Calculated properties

monoclinic Ga2O3 (β phase, C2/m) with a substitutional Ti density of 6.3×10²⁰/cm³ (1.67% of the Ga lattice sites), periodic supercell, dopant charge state q = 0, site next to 6 O, undoped r2SCAN cell parameters, SOC not included by LAK on r2SCAN geometries (remark: not checked against measurements; dopant states pin the Fermi level, so the carrier count is an estimate) => mean energy of the second-lowest majority-spin Ti d level in the conduction band above the valence band edge 4.72 eV, bottom of the second-lowest Ti d level in the conduction band in the majority-spin channel, referenced to the valence band maximum 4.57 eV, upper edge of the second-lowest majority-spin Ti d resonance in the conduction band relative to the VBM 4.92 eV, filling of the second-lowest majority-spin Ti d level in the conduction band 0.0 %, share on Ti of the second-lowest majority-spin Ti d level in the conduction band 76 %